Simulation summary

formula	space group	method	formation energy [eV per atom]
Ga2AlPAs2	Imm2, #44	DFT (PBEsol)	-0.39
Ag2BaFeV2O8	P-3m1, #164	r2SCAN meta-GGA	-2.10